r2SCAN+rVV10 run on amorphous SiO2 with 1.4 free OH per nm², etch step (*O)3Si(OH) + HCl(g) → (*O)2SiCl(OH) + *OH (HCl breaking the Si-O back bond), at the Si that starts bonded to O at 1.62, O at 1.63, O at 1.65 and O at 1.66 Å, whose 1.66 Å bond breaks, 1.45 nm² cell (remark: one patch of a glass that a learned potential made; one site of one small amorphous model; the surface is metastable, as it has a lower form) finished: barrier ZPE correction (referenced to the adsorbed initial state) = 0.01 eV, vibrational zero-point correction to the saddle-point energy relative to the infinitely separated reactants = 0.07 eV, change in zero-point energy upon adsorption, before reaction = 0.06 eV, ΔZPE of reaction, from isolated reactants to product = 0.15 eV